First-principles data

* Cd3HgS3Se [Cm, monoclinic]: HSE06 separation of the closest pair of atoms 2.545 angstrom
* PtNiSb4 [P2/m, monoclinic]: r²SCAN separation of the closest pair of atoms 2.526 angstrom
* Pd2Au6Al [C2/m, monoclinic]: PBEsol separation of the closest pair of atoms 2.509 angstrom
* La2AgGa10 [C2/m, monoclinic]: r²SCAN separation of the closest pair of atoms 2.451 angstrom
* FeF2 [C2/m, monoclinic]: PBEsol (remark: not the ground state) separation of the closest pair of atoms 2.005 angstrom
* SnSe3 [P21/m, monoclinic]: PBEsol separation of the closest pair of atoms 2.235 angstrom
* CdZn3S3Se [Cm]: HSE06 separation of the closest pair of atoms 2.333 angstrom
* Li2HgHF6 [C2/m, monoclinic]: r²SCAN separation of the closest pair of atoms 1.133 angstrom
* MgHf5N6 [C2/m, monoclinic]: r²SCAN separation of the closest pair of atoms 2.205 angstrom
* CsCl2 [C2/m, monoclinic]: PBEsol separation of the closest pair of atoms 2.181 angstrom
* Pb2CdSeTe2 [C2/m, monoclinic]: HSE06 separation of the closest pair of atoms 2.854 angstrom
* KAuCl2 [C2/m, monoclinic]: PBEsol separation of the closest pair of atoms 2.251 angstrom
* Ti2NiAs [P21/m, monoclinic]: r²SCAN separation of the closest pair of atoms 2.363 angstrom
* In2TiF6 [C2/m, monoclinic]: PBEsol separation of the closest pair of atoms 1.865 angstrom
* Fe2Pd6Ag [C2/m, monoclinic]: r²SCAN separation of the closest pair of atoms 2.534 angstrom
* CaY3Bi4 [P2/c, monoclinic]: r²SCAN separation of the closest pair of atoms 3.137 angstrom
* YZrSe3 [P21/m, monoclinic]: r²SCAN separation of the closest pair of atoms 2.645 angstrom
* In2GaAlTe4 [C2, monoclinic]: r²SCAN separation of the closest pair of atoms 2.641 angstrom
* monoclinic ZnAs2: HSE06 separation of the closest pair of atoms 2.412 angstrom
* Cs4IrO4 [C2/m, monoclinic]: r²SCAN separation of the closest pair of atoms 1.928 angstrom
* CaY3Zr2N6 [C2/m, monoclinic]: r²SCAN separation of the closest pair of atoms 2.201 angstrom
* Pd4AgO8 [C2/m, monoclinic]: r²SCAN separation of the closest pair of atoms 2.013 angstrom
* BaBiBO4 [C2/m]: HSE06 separation of the closest pair of atoms 1.371 angstrom
* InGa3AsSb3 [Cm, monoclinic]: r²SCAN separation of the closest pair of atoms 2.665 angstrom
* CoCu2Al4 [Cm]: PBEsol separation of the closest pair of atoms 2.424 angstrom
* Mo2PtPd6 [C2/m, monoclinic]: r²SCAN separation of the closest pair of atoms 2.608 angstrom
* PtNi2Cu3 [Cm, monoclinic]: PBEsol separation of the closest pair of atoms 2.457 angstrom
* Y2V2O7 [C2/m]: r²SCAN separation of the closest pair of atoms 1.770 angstrom
* PtNiGa [C2/m, monoclinic]: r²SCAN separation of the closest pair of atoms 2.543 angstrom
* La5Pt2 [C2/c]: r²SCAN separation of the closest pair of atoms 2.945 angstrom
* Pb4SnS5 [C2/m, monoclinic]: HSE06 separation of the closest pair of atoms 2.929 angstrom
* RhTaO4 [P2/c, monoclinic]: HSE06 separation of the closest pair of atoms 1.924 angstrom